Calculated properties

At the r²SCAN+rVV10//rev-vdW-DF2 level, SiHF2* → SiHF* + F* on Rh(211) (remark: the same calculation in rev-vdW-DF2 missed its lab check; only an estimate, as no saddle converged; the slab's lower magnetic state isn't used; further bonds break past the saddle) shows a forward activation barrier from the adsorbed reactant of 0.68 eV.

At the optB88-vdW//rev-vdW-DF2 level, RuOF3* → RuF3* + O* on Ru(0001) (remark: the same calculation in rev-vdW-DF2 missed its lab check) shows a forward activation barrier from the adsorbed reactant of 0.38 eV.

At the r²SCAN+rVV10//rev-vdW-DF2 level, the surface reaction CH3CH2CH2_ads → CH3CH2CH_ads + H_ads on NiSi(010) terminated by both Ni and Si atoms (axis convention b < a < c) (remark: the same calculation in rev-vdW-DF2 missed its lab check) shows a forward activation barrier from the adsorbed reactant of 1.37 eV.

At the RPBE//rev-vdW-DF2 level, the reaction C2H4* → 2 CH2* on Si-terminated CoSi2(111) (remark: the barrier may be too low, as DFT didn't follow the whole path) shows a forward activation barrier from the adsorbed reactant of 0.75 eV and a transition-state energy relative to the gas-phase reactant of 0.65 eV.

According to rev-vdW-DF2, the reaction MoCp(CO)2(NO)* → MoCp(CO)(NO)* + CO* on Mo(321) (remark: this method missed its lab check; the barrier may be too low, as DFT didn't follow the whole path; it probably has a faster way to split) has a forward activation barrier from the adsorbed reactant of 0.49 eV and a transition-state energy relative to the gas-phase reactant of -5.82 eV.

At the r²SCAN+rVV10//rev-vdW-DF2 level, *MoO(HCl)(NH2) → *MoO(NH2) + *HCl on β-Mo2N(001) (Mo/N-terminated) (remark: the same calculation in rev-vdW-DF2 missed its lab check; only an estimate, as no saddle converged; the top lies below the separated reactants or products) shows a forward activation barrier from the adsorbed reactant of -0.20 eV.

According to RPBE//rev-vdW-DF2, the reaction BO* → B* + O* on Al-terminated Al3Ti(110) has a forward activation barrier from the adsorbed reactant of 1.45 eV.

At the RPBE//rev-vdW-DF2 level, the reaction Si(CH3)(OC(CF3)(CHC(CF3)(O)))* → SiOC(CF3)(CHC(CF3)(O))* + CH3* on Cu(111) shows a forward activation barrier from the adsorbed reactant of 1.51 eV.

At the RPBE//rev-vdW-DF2 level, the reaction Ir(EtCp)(cod)* → Ir(cod)* + (EtCp)* on Ir(111) precovered with 3.7 NH per nm² (1.61 nm² cell, cod: 1,5-cyclooctadiene) (remark: the search may have missed a lower arrangement of the layer; the saddle is mainly another motion than the bond's breaking; the reactant is unbound in this method, so this means little) shows a forward activation barrier from the adsorbed reactant of 2.00 eV.

According to rev-vdW-DF2, the reaction Ti(N(CH3)2)3(Cp)* → Ti(cyclo[CCHCHCHCH])(N(CH3)2)3* + H* on Si-terminated C49-TiSi2(021) (axes a < c < b) (remark: this method missed its lab check) has a forward activation barrier from the adsorbed reactant of 0.82 eV and a transition-state energy relative to the gas-phase reactant of -0.41 eV.

At the rev-vdW-DF2 level, the reaction chain-C6* → CCCC* + C2* on Al/Co-terminated CoAl(110) (chain-C6: a chain of bare carbon atoms) (remark: this method missed its lab check; the barrier may be too low, as DFT didn't follow the whole path) shows a forward activation barrier from the adsorbed reactant of 1.34 eV.